Computed values

| Formula | System | Method | Remark | d(N–H) of the new bond in the product [Å] | d(O–H) of the new bond in the product [Å] |
|---|---|---|---|---|---|
| a-Si2N2O with coverages of 1.7 nm⁻² for NH2, 3.4 nm⁻² for OH and 3.4 nm⁻² for NH | etch step (*O)Si(OH)3 + H2O(g) → *OH + Si(OH)4(g) (H2O breaking the last Si-O back bond, with a neighbouring group of the surface as the proton's relay; once the site has reacted with 2 H2O), Si site, reactant r(Si-O) = 1.62, 1.62, 1.63, 1.63 Å, rupture of the 1.62 Å bond, A_cell = 1.18 nm² | r2SCAN+rVV10 | its edge-sharing tetrahedra may be unusually reactive; one patch of a glass that a learned potential made; one site of one small amorphous model; the surface is metastable, as it has a lower form | 1.01 | 0.96 |